DFT results

C4H8BNaO4 [C2/c]
functional: r2SCAN+rVV10
11 component of the elastic stiffness tensor in Voigt notation: 33.3 GPa
12 component of the elastic stiffness tensor in Voigt notation: 12.5 GPa
13 component of the elastic stiffness tensor in Voigt notation: 9.5 GPa
22 component of the elastic stiffness tensor in Voigt notation: 15.9 GPa
23 component of the elastic stiffness tensor in Voigt notation: 12.1 GPa
33 component of the elastic stiffness tensor in Voigt notation: 39.0 GPa

La5Au2O2 [Fmmm]
functional: r2SCAN+rVV10
11 component of the elastic stiffness tensor in Voigt notation: 105 GPa
12 component of the elastic stiffness tensor in Voigt notation: 47.7 GPa
13 component of the elastic stiffness tensor in Voigt notation: 62.8 GPa
22 component of the elastic stiffness tensor in Voigt notation: 99.5 GPa
23 component of the elastic stiffness tensor in Voigt notation: 62.2 GPa
33 component of the elastic stiffness tensor in Voigt notation: 107 GPa

MoTeSe [P63mc]
functional: r2SCAN+rVV10
11 component of the elastic stiffness tensor in Voigt notation: 155 GPa
12 component of the elastic stiffness tensor in Voigt notation: 37.4 GPa
13 component of the elastic stiffness tensor in Voigt notation: 12.2 GPa
33 component of the elastic stiffness tensor in Voigt notation: 48.8 GPa
44 component of the elastic stiffness tensor in Voigt notation: 17.5 GPa

triclinic orthoboric acid
functional: r2SCAN+rVV10
44 component of the elastic stiffness tensor in Voigt notation: 17.9 GPa
55 component of the elastic stiffness tensor in Voigt notation: 5.9 GPa
66 component of the elastic stiffness tensor in Voigt notation: 8.4 GPa
14 component of the elastic stiffness tensor in Voigt notation: 1.8 GPa
15 component of the elastic stiffness tensor in Voigt notation: 1.0 GPa
16 component of the elastic stiffness tensor in Voigt notation: 0.5 GPa

SbTeSe [C2/m]
functional: r2SCAN+rVV10
11 component of the elastic stiffness tensor in Voigt notation: 43.2 GPa
12 component of the elastic stiffness tensor in Voigt notation: 9.8 GPa
13 component of the elastic stiffness tensor in Voigt notation: 21.9 GPa
22 component of the elastic stiffness tensor in Voigt notation: 59.6 GPa
23 component of the elastic stiffness tensor in Voigt notation: 20.0 GPa
33 component of the elastic stiffness tensor in Voigt notation: 31.5 GPa

NaZnHP2O7 [P-1]
functional: DFT (r2SCAN)
11 component of the elastic stiffness tensor in Voigt notation: 112 GPa
12 component of the elastic stiffness tensor in Voigt notation: 60.0 GPa
13 component of the elastic stiffness tensor in Voigt notation: 26.9 GPa
22 component of the elastic stiffness tensor in Voigt notation: 126 GPa
23 component of the elastic stiffness tensor in Voigt notation: 38.6 GPa
33 component of the elastic stiffness tensor in Voigt notation: 112 GPa

shandite-type Rh3Pb2S2
functional: DFT (r2SCAN)
11 component of the elastic stiffness tensor in Voigt notation: 169 GPa
12 component of the elastic stiffness tensor in Voigt notation: 76.0 GPa
13 component of the elastic stiffness tensor in Voigt notation: 60.6 GPa
33 component of the elastic stiffness tensor in Voigt notation: 136 GPa
44 component of the elastic stiffness tensor in Voigt notation: 44.4 GPa
14 component of the elastic stiffness tensor in Voigt notation: -3.8 GPa

Ag(BF4)2 [C2/m]
functional: r2SCAN+rVV10
remark: elastically unstable
46 component of the elastic stiffness tensor in Voigt notation: -2.8 GPa

AgCrSnS4 [Imma]
functional: DFT (r2SCAN)
44 component of the elastic stiffness tensor in Voigt notation: 41.5 GPa
55 component of the elastic stiffness tensor in Voigt notation: 40.0 GPa
66 component of the elastic stiffness tensor in Voigt notation: 19.7 GPa

ordered AgTe0.5S1.5 [Cc]
functional: DFT (r2SCAN)
11 component of the elastic stiffness tensor in Voigt notation: 55.8 GPa
12 component of the elastic stiffness tensor in Voigt notation: 29.1 GPa
13 component of the elastic stiffness tensor in Voigt notation: 16.8 GPa
22 component of the elastic stiffness tensor in Voigt notation: 62.7 GPa
23 component of the elastic stiffness tensor in Voigt notation: 23.2 GPa
33 component of the elastic stiffness tensor in Voigt notation: 38.9 GPa

MgCuP [P63mc]
functional: DFT (r2SCAN)
11 component of the elastic stiffness tensor in Voigt notation: 174 GPa
12 component of the elastic stiffness tensor in Voigt notation: 97.0 GPa
13 component of the elastic stiffness tensor in Voigt notation: 57.3 GPa
33 component of the elastic stiffness tensor in Voigt notation: 124 GPa
44 component of the elastic stiffness tensor in Voigt notation: 51.9 GPa

Pr2Ni5B4 [C2/m]
functional: DFT (r2SCAN)
46 component of the elastic stiffness tensor in Voigt notation: -12.3 GPa

Sc2RhSi [Amm2]
functional: DFT (r2SCAN)
44 component of the elastic stiffness tensor in Voigt notation: 31.8 GPa
55 component of the elastic stiffness tensor in Voigt notation: 69.1 GPa
66 component of the elastic stiffness tensor in Voigt notation: 80.4 GPa

ordered LiInTe1.5Se0.5 [C2]
functional: r2SCAN+rVV10
46 component of the elastic stiffness tensor in Voigt notation: 1.0 GPa

cubic perovskite RbHgF3
functional: DFT (r2SCAN)
11 component of the elastic stiffness tensor in Voigt notation: 103 GPa
12 component of the elastic stiffness tensor in Voigt notation: 39.4 GPa
44 component of the elastic stiffness tensor in Voigt notation: 9.9 GPa

Nd4PdO7 [P-1]
functional: DFT (r2SCAN)
24 component of the elastic stiffness tensor in Voigt notation: -0.7 GPa
25 component of the elastic stiffness tensor in Voigt notation: -7.3 GPa
26 component of the elastic stiffness tensor in Voigt notation: 9.6 GPa
34 component of the elastic stiffness tensor in Voigt notation: 28.8 GPa
35 component of the elastic stiffness tensor in Voigt notation: -3.1 GPa
36 component of the elastic stiffness tensor in Voigt notation: -0.7 GPa

Y6O [Pnma]
functional: DFT (r2SCAN)
11 component of the elastic stiffness tensor in Voigt notation: 108 GPa
12 component of the elastic stiffness tensor in Voigt notation: 20.6 GPa
13 component of the elastic stiffness tensor in Voigt notation: 24.0 GPa
22 component of the elastic stiffness tensor in Voigt notation: 94.5 GPa
23 component of the elastic stiffness tensor in Voigt notation: 42.8 GPa
33 component of the elastic stiffness tensor in Voigt notation: 92.9 GPa

Ba2(TeO2)(TeO3) [Pm]
functional: DFT (r2SCAN)
11 component of the elastic stiffness tensor in Voigt notation: 84.0 GPa
12 component of the elastic stiffness tensor in Voigt notation: 41.8 GPa
13 component of the elastic stiffness tensor in Voigt notation: 24.2 GPa
22 component of the elastic stiffness tensor in Voigt notation: 87.7 GPa
23 component of the elastic stiffness tensor in Voigt notation: 23.4 GPa
33 component of the elastic stiffness tensor in Voigt notation: 65.4 GPa

La4Co3O10 [Fmm2]
functional: r2SCAN+U
44 component of the elastic stiffness tensor in Voigt notation: 83.1 GPa
55 component of the elastic stiffness tensor in Voigt notation: 111 GPa
66 component of the elastic stiffness tensor in Voigt notation: 81.4 GPa

CsDy(C2O4)(SO4)·H2O [P21/c]
functional: r2SCAN+rVV10
46 component of the elastic stiffness tensor in Voigt notation: -0.7 GPa

Nb4MoRh5 [Pmmm]
functional: DFT (r2SCAN)
11 component of the elastic stiffness tensor in Voigt notation: 419 GPa
12 component of the elastic stiffness tensor in Voigt notation: 179 GPa
13 component of the elastic stiffness tensor in Voigt notation: 135 GPa
22 component of the elastic stiffness tensor in Voigt notation: 411 GPa
23 component of the elastic stiffness tensor in Voigt notation: 178 GPa
33 component of the elastic stiffness tensor in Voigt notation: 393 GPa

Se2S [C2]
functional: r2SCAN+rVV10
11 component of the elastic stiffness tensor in Voigt notation: 22.2 GPa
12 component of the elastic stiffness tensor in Voigt notation: 6.9 GPa
13 component of the elastic stiffness tensor in Voigt notation: 18.7 GPa
22 component of the elastic stiffness tensor in Voigt notation: 19.2 GPa
23 component of the elastic stiffness tensor in Voigt notation: 18.4 GPa
33 component of the elastic stiffness tensor in Voigt notation: 96.7 GPa

Ca2Cu(PO4)2 [P-1]
functional: DFT (r2SCAN)
44 component of the elastic stiffness tensor in Voigt notation: 29.0 GPa
55 component of the elastic stiffness tensor in Voigt notation: 29.5 GPa
66 component of the elastic stiffness tensor in Voigt notation: 35.4 GPa
14 component of the elastic stiffness tensor in Voigt notation: -19.2 GPa
15 component of the elastic stiffness tensor in Voigt notation: 19.7 GPa
16 component of the elastic stiffness tensor in Voigt notation: -15.0 GPa

AgPtSbS3 [P212121]
functional: DFT (r2SCAN)
44 component of the elastic stiffness tensor in Voigt notation: 7.4 GPa
55 component of the elastic stiffness tensor in Voigt notation: 10.6 GPa
66 component of the elastic stiffness tensor in Voigt notation: 16.0 GPa